{"compound": "beta-Ga2O3", "space_group": "C2/m", "system": "Be on Ga's site next to Zr on Ga's site, charge +1, spin 1/2, on the Ga site with 4 O at a mean 1.84 Å and the Ga site with 6 O at a mean 2.00 Å, about C1 symmetry, nucleus: Ga with 4 O at 1.83 to 1.88 Å, 3.35 Å from the atom with the most spin", "method": "DD-PBE0 on HSE06 geometries", "remark": "the isotropic part lacks core polarization", "⁶⁹Ga isotropic hyperfine coupling [MHz]": -3.02, "dipolar hyperfine coupling T(⁶⁹Ga) (A∥ = A_iso + 2T) [MHz]": 0.42}
{"compound": "wurtzite gallium nitride", "system": "substitutional cadmium impurity at the gallium site, charge 0, spin 1/2, about Cs symmetry, nucleus: Ga with 4 N at 1.94 to 1.95 Å, 3.52 Å from the atom with the most spin", "method": "HSE06", "remark": "the isotropic part lacks core polarization", "⁶⁹Ga isotropic hyperfine coupling [MHz]": -15.1, "dipolar hyperfine coupling T(⁶⁹Ga) (A∥ = A_iso + 2T) [MHz]": 0.40}